- SnBa$_{4}$P (space group P4/mmm), neutral P-on-Sn antisite defect (PSn), 24-atom supercell, elemental reference states: DFT-r2SCAN formation energy E$_{f}$ -0.73 eV
- IrTi$_{3}$ (space group Fm-3m), neutral Ir-site vacancy (VIr), supercell of 32 atoms, under iridium-rich conditions: PET-OMAD-S (machine-learned potential) formation energy E$_{f}$ 5.03 eV
- Mo$_{4}$Nb$_{3}$Ta (space group Pmmm), neutral Mo-site vacancy (VMo) (next to 4 Nb and 4 Ta), 32-atom supercell, elemental reference states: DFT-r2SCAN formation energy E$_{f}$ 3.38 eV
- Ir$_{4}$Y$_{2}$GeSi$_{3}$ (space group P-4m2), neutral Ir-site vacancy (VIr) (site 1 of 3), 30-atom supercell, elemental reference states: r2SCAN+SOC (remark: doubtful: it includes the strain energy of another functional's geometry) formation energy E$_{f}$ 2.48 eV
- Co$_{8}$ZrSc$_{3}$ (space group R3m), neutral Co-site vacancy (VCo) (site 2 of 4), 36-atom supercell, elemental reference states: AM05 (remark: doubtful: it includes the strain energy of another functional's geometry) formation energy E$_{f}$ 2.25 eV
- Sn$_{3}$Ge$_{4}$ (space group Cm), neutral Sn-site vacancy (VSn) (site 1 of 6), supercell of 42 atoms, under germanium-rich conditions: DFT-HSE06 (remark: doubtful: it includes the strain energy of another functional's geometry) formation energy E$_{f}$ 1.46 eV
- Zn$_{4}$Au$_{3}$Rh$_{2}$ (space group P-3m1), neutral Rh-on-Au antisite defect (RhAu) (next to 6 Rh and 8 Zn), 36-atom supercell, elemental reference states: r2SCAN+SOC (remark: doubtful: it includes the strain energy of another functional's geometry) formation energy E$_{f}$ -0.49 eV
- Al$_{4}$Ga$_{2}$N$_{3}$P$_{3}$ (space group Cm), neutral N-site vacancy (VN) (site 2 of 3), 24-atom supercell, elemental reference states: DFT-r2SCAN formation energy E$_{f}$ 3.78 eV
- In$_{5}$NAs$_{4}$ (space group I-4), neutral In-site vacancy (VIn) (next to 1 N), 30-atom supercell, elemental reference states: DFT-HSE06 (remark: doubtful: it includes the strain energy of another functional's geometry) formation energy E$_{f}$ 3.90 eV
- Ga$_{3}$InSb$_{4}$ (space group Pm), neutral Sb-site vacancy (VSb) (site 2 of 4), 32-atom supercell, elemental reference states: DFT-r2SCAN (remark: doubtful) formation energy E$_{f}$ 2.64 eV
- Rb2MoBr5I (space group I4mm), neutral Mo vacancy, relative to the pure elements, supercell of 36 atoms: DFT-r2SCAN formation energy E$_{f}$ 3.57 eV
- Ta2Si (space group Pnma), neutral Ta vacancy (9-fold site), 24-atom cell, Si-rich: DFT-HSE06 (remark: doubtful: it includes the strain energy of another functional's geometry) formation energy E$_{f}$ 3.02 eV
- Cd$_{7}$Se$_{5}$Te$_{2}$ (space group I-4m2), neutral Se-site vacancy (VSe) (site 2 of 3), 28-atom supercell, elemental reference states: r2SCAN+rVV10 (remark: doubtful: it includes the strain energy of another functional's geometry) formation energy E$_{f}$ 3.09 eV
- ZnHg$_{2}$O$_{3}$ (space group Cmc2$_{1}$), neutral O-site vacancy (VO) (2-fold site), 36-atom supercell, elemental reference states: r2SCAN+D3(BJ) (remark: doubtful: it includes the strain energy of another functional's geometry) formation energy E$_{f}$ 1.81 eV
- Mo$_{8}$Ti$_{2}$Ge$_{3}$Si$_{3}$ (space group P1), neutral Ge-site vacancy (VGe) (next to 2 Ge and 8 Mo), 32-atom supercell, elemental reference states: SevenNet-l3i5 (machine-learned potential) formation energy E$_{f}$ 1.32 eV
- SrAuSi (space group P63/mmc), neutral Si-on-Au antisite, 24-atom cell, from the pure elements: PET-OMat-S (machine-learned potential) formation energy E$_{f}$ 0.34 eV
- Sn$_{2}$Ga$_{3}$PtY$_{3}$ (space group P31m), neutral C interstitial (C$_{i}$), 27-atom supercell, elemental reference states: MS-PBEl (remark: doubtful: it includes the strain energy of another functional's geometry) formation energy E$_{f}$ 1.67 eV
- W$_{2}$TiZrSi$_{8}$ (space group C222), neutral W-site vacancy (VW), 24-atom supercell, elemental reference states: DFT-PBEsol formation energy E$_{f}$ 2.63 eV
- Pt$_{7}$MgCa$_{2}$P$_{3}$ (space group I-4m2), neutral Pt-site vacancy (VPt) (site 2 of 4), 26-atom supercell, elemental reference states: r2SCAN+rVV10 formation energy E$_{f}$ 1.79 eV
- Sn$_{5}$Ge$_{5}$Si$_{6}$ (space group P1), neutral Sn-on-Ge antisite defect (SnGe) (site 1 of 5), 32-atom supercell, elemental reference states: DFT-HSE06 (remark: doubtful: it includes the strain energy of another functional's geometry) formation energy E$_{f}$ 0.07 eV
- Ru$_{6}$WV (space group P-6m2), neutral Ru-site vacancy (v$_{Ru}$) (site 1 of 2), 24-atom supercell, elemental reference states: AM05 (remark: doubtful: it includes the strain energy of another functional's geometry) formation energy E$_{f}$ 2.99 eV
- Ga$_{4}$In$_{7}$Sr$_{3}$ (space group P-1), neutral In-site vacancy (VIn) (4-fold site), 28-atom supercell, elemental reference states: DFT-r2SCAN formation energy E$_{f}$ 0.56 eV
- Sn$_{2}$BaO$_{3}$ (space group Pnna), neutral Sn-site vacancy (VSn), 24-atom supercell, elemental reference states: DFT (LDA) (remark: doubtful: it includes the strain energy of another functional's geometry) formation energy E$_{f}$ 3.00 eV
- Zn$_{4}$PdPt$_{2}$ (space group I4/mmm), neutral Pd-site vacancy (VPd), 28-atom supercell, elemental reference states: r2SCAN+SOC formation energy E$_{f}$ 0.79 eV